Calculated properties

[r2SCAN meta-GGA] Rh2Cu5 (P-1, triclinic), Pt(Cu) (next to 8 Cu and 4 Rh), 1-in-20 replacement: density of states within about 0.4 eV of the Fermi energy = 0.946 states/eV per atom
[DFT (PBEsol)] Cu3SbSe4 (I-42m), Hg substituting for Cu (site 2 of 2), 1 in 12: density of states within about 0.4 eV of the Fermi energy = 0.388 states/eV per atom
[DFT-LDA] LaYNi2Ge4 (C2), As substituting for Ge (site 1 of 4), 1 in 16: density of states within about 0.4 eV of the Fermi energy = 0.428 states/eV per atom
[r²SCAN+D3(BJ)-ATM+SOC] Ru4Ir (R-3m, rhombohedral), neutral v(Ir), periodic cell with 35 atoms: density of states within about 0.4 eV of the Fermi energy = 1.013 states/eV per atom
[OFR2] BaSrCo3O5 (Imm2, orthorhombic): density of states within about 0.4 eV of the Fermi energy = 0.647 states/eV per atom, electron spin polarization in an energy window around E_F = -56.65 %, largest atomic spin magnetic moment = 2.240 μB
[MS0] MnFe2Ni3 (P4/mmm, tetragonal): density of states within about 0.4 eV of the Fermi energy = 0.699 states/eV per atom, electron spin polarization in an energy window around E_F = -19.90 %, largest atomic spin magnetic moment = 3.287 μB
[DFT (PBEsol)] CuPd5In2SnSb (Pm, monoclinic): density of states within about 0.4 eV of the Fermi energy = 0.415 states/eV per atom, enthalpy of mixing ΔH_mix from the Pmm2 end members Cu6In2SnSb and Pd6In2SnSb = -19.44 meV per atom
[r2SCAN meta-GGA] ZrTi3V2Si6 (Pm), neutral Zr-on-Ti antisite (next to 8 Si, 2 Ti and 2 Zr), 24-atom cell: density of states within about 0.4 eV of the Fermi energy = 0.587 states/eV per atom
[MS-PBEl] SnGe11 (Pm, monoclinic): density of states within about 0.4 eV of the Fermi energy = 0.048 states/eV per atom
[DFT (PBEsol)] PdAu3In3Sn3 (P3m1, trigonal), neutral v(In) (next to 1 Au, 3 Pd and 6 Sn), periodic cell with 30 atoms (remark: doubtful): density of states within about 0.4 eV of the Fermi energy = 0.381 states/eV per atom
[DFT (PBEsol)] Ga5AlN3As3 (P31m), Sn substituting for As (next to 1 Al and 3 Ga), 1 in 9: density of states within about 0.4 eV of the Fermi energy = 0.208 states/eV per atom
[r²SCAN+SOC] Ti4SnC2P (P-6m2), W substituting for Ti (site 2 of 2), 1 in 16: density of states within about 0.4 eV of the Fermi energy = 0.362 states/eV per atom